trigonal LiIrS<sub>2</sub> (P-3m1, #164) / r2SCAN+rVV10 / formation enthalpy -0.88 eV per atom
Pt3Te2 (R32) / r2SCAN meta-GGA / ρ 13.12 g/cm³ / E<sub>hull</sub> (compound itself excluded from the hull) 42 meV/atom / atomization energy per atom 4.58 eV per atom / total DOS at the Fermi energy 0.31 per eV per atom